| Crystal | Space group | Theory | Result |
|---|---|---|---|
| Cd$_2$SF$_2$ | P$\bar{3}$m1 | r2SCAN+rVV10 | hydrogenic donor ionization energy E$_D$ 19.0 meV; donor Bohr radius 27.2 Å; static permittivity ε$_s$ in the screened Coulomb potential of a point charge 13.8 |
| MgCdZnAs$_2$ | P3m1 | r2SCAN meta-GGA | hydrogenic donor ionization energy E$_D$ 1.9 meV; donor Bohr radius 95.6 Å; static permittivity ε$_s$ in the screened Coulomb potential of a point charge 40.0 |
| LiInS$_2$ | I4$_1$/amd | r2SCAN meta-GGA | hydrogenic donor ionization energy E$_D$ 8.13 meV; donor Bohr radius 26.1 Å; static permittivity ε$_s$ in the screened Coulomb potential of a point charge 33.7 |
| BaTa2MoO6 | P-62m | r2SCAN meta-GGA | hydrogenic donor ionization energy E$_D$ 82.1 meV; donor Bohr radius 8.4 Å; static permittivity ε$_s$ in the screened Coulomb potential of a point charge 10.7 |
| chalcopyrite BeSnAs$_2$ | - | r2SCAN meta-GGA | hydrogenic donor ionization energy E$_D$ 29.6 meV; donor Bohr radius 17.7 Å; static permittivity ε$_s$ in the screened Coulomb potential of a point charge 13.3 |
| 3C-SiC | - | r2SCAN meta-GGA | hydrogenic donor ionization energy E$_D$ 46.9 meV; donor Bohr radius 15.5 Å; static permittivity ε$_s$ in the screened Coulomb potential of a point charge 9.8 |
| AgCuCdSiSe$_4$ | I$\bar{4}$ | r2SCAN meta-GGA | hydrogenic donor ionization energy E$_D$ 12.5 meV; donor Bohr radius 52.2 Å; static permittivity ε$_s$ in the screened Coulomb potential of a point charge 11.1 |
| Cs2AgInCl6 double perovskite | - | r2SCAN+rVV10 | hydrogenic donor ionization energy E$_D$ 92.94 meV; donor Bohr radius 10.6 Å; static permittivity ε$_s$ in the screened Coulomb potential of a point charge 7.9 |
| KInSe$_2$ | I4/mcm | r2SCAN meta-GGA | hydrogenic donor ionization energy E$_D$ 51.09 meV; donor Bohr radius 15.8 Å; static permittivity ε$_s$ in the screened Coulomb potential of a point charge 9.1 |
| chalcopyrite Ga$_2$SbAs | - | r2SCAN+rVV10 | hydrogenic donor ionization energy E$_D$ 2.4 meV; donor Bohr radius 197.1 Å; static permittivity ε$_s$ in the screened Coulomb potential of a point charge 15.1 |
| Zn$_5$S$_3$F$_4$ | P$\bar{4}$m2 | r2SCAN+rVV10 | hydrogenic donor ionization energy E$_D$ 76.8 meV; donor Bohr radius 12.2 Å |
| Tl$_3$Ga$_5$O$_{12}$ | Ia$\bar{3}$d | r2SCAN meta-GGA | hydrogenic donor ionization energy E$_D$ 10.0 meV; donor Bohr radius 44.0 Å; static permittivity ε$_s$ in the screened Coulomb potential of a point charge 16.3 |
| Ba$_2$ZnS$_3$ | Pnma | r2SCAN meta-GGA | hydrogenic donor ionization energy E$_D$ 80.3 meV; donor Bohr radius 7.4 Å; static permittivity ε$_s$ in the screened Coulomb potential of a point charge 12.6 |
| CdZnAlAsSe$_2$ | P2 | r2SCAN meta-GGA | hydrogenic donor ionization energy E$_D$ 16.5 meV; donor Bohr radius 42.0 Å; static permittivity ε$_s$ in the screened Coulomb potential of a point charge 10.4 |
| double perovskite Ba2YSbO6 | Fm-3m | r2SCAN meta-GGA | hydrogenic donor ionization energy E$_D$ 18.19 meV; donor Bohr radius 18.0 Å; static permittivity ε$_s$ in the screened Coulomb potential of a point charge 21.7 |
| Mg$_4$ZnS$_5$ | I4/m | r2SCAN meta-GGA | hydrogenic donor ionization energy E$_D$ 10.1 meV; donor Bohr radius 24.9 Å; static permittivity ε$_s$ in the screened Coulomb potential of a point charge 28.5 |
| AgZn$_2$AlSe$_4$ | I$\bar{4}$2m | r2SCAN meta-GGA | hydrogenic donor ionization energy E$_D$ 24.5 meV; donor Bohr radius 31.9 Å; static permittivity ε$_s$ in the screened Coulomb potential of a point charge 9.2 |
| NaAlGe$_2$P$_4$ | I$\bar{4}$ | r2SCAN meta-GGA | hydrogenic donor ionization energy E$_D$ 26.4 meV; donor Bohr radius 23.1 Å; static permittivity ε$_s$ in the screened Coulomb potential of a point charge 11.7 |
| SnGeO$_3$ | R$\bar{3}$ | DFT (PBEsol) | hydrogenic donor ionization energy E$_D$ 175.5 meV; donor Bohr radius 4.1 Å; hydrogenic acceptor level depth E$_A$ − E$_V$ 96.1 meV; effective acceptor Bohr radius a$_A$ 7.2 Å; static permittivity ε$_s$ in the screened Coulomb potential of a point charge 10.3 |
| Ca$_3$Ga$_3$SbSi$_2$O$_{14}$ | P321 | r2SCAN meta-GGA | hydrogenic donor ionization energy E$_D$ 25.8 meV; donor Bohr radius 12.8 Å; static permittivity ε$_s$ in the screened Coulomb potential of a point charge 22.7 |
| Hg$_2$CdZnSeS$_3$ | Cm | r2SCAN meta-GGA | hydrogenic donor ionization energy E$_D$ 4.4 meV; donor Bohr radius 102.7 Å; static permittivity ε$_s$ in the screened Coulomb potential of a point charge 15.9 |
| Ag$_2$Ga$_2$TeSe$_3$ | C2 | r2SCAN+rVV10 | hydrogenic donor ionization energy E$_D$ 11.0 meV; donor Bohr radius 59.9 Å; static permittivity ε$_s$ in the screened Coulomb potential of a point charge 11.0 |
| MgHg$_2$ZnSe$_4$ | I$\bar{4}$ | r2SCAN+rVV10 | hydrogenic donor ionization energy E$_D$ 6.6 meV; donor Bohr radius 77.5 Å; static permittivity ε$_s$ in the screened Coulomb potential of a point charge 14.1 |
| rock-salt BaO | Fm$\bar{3}$m | r2SCAN meta-GGA | hydrogenic donor ionization energy E$_D$ 3.7 meV; donor Bohr radius 33.2 Å; static permittivity ε$_s$ in the screened Coulomb potential of a point charge 59.3 |